| Crystal | Symmetry | Method | Result | expt. |
|---|---|---|---|---|
| zinc(II) oxide (ZnO) | - | GGA-PBEsol | ΔH_f -1.47 eV atom⁻¹ | formation enthalpy = -348.3 kJ/mol (zincite, 298 K) |
| monoclinic Rb2Se5 | C2/m | r2SCAN+rVV10 | net spin moment 0.00 μB per atom | - |
| NaAlF4 | Pnma | r²SCAN | net spin moment 0.00 μB per atom | - |
| tetragonal P4SZr4 | I4/m | r2SCAN, for the best-conducting or the mean polarisation | first plasmon energy E_p (best-conducting or mean polarisation) 18.95 eV | - |